DFT results

1. gas-phase proton-transfer reaction WHCl4 + H2 → WH2Cl3 + HCl: ωB97X-D3(BJ) (remark: a structure keeps a stray imaginary mode) W-H distance (new bond in the first product) 1.67 Å, W-H Mayer bond order (new bond in the first product) 0.92, Hirshfeld charge on the W in the first product 0.44 e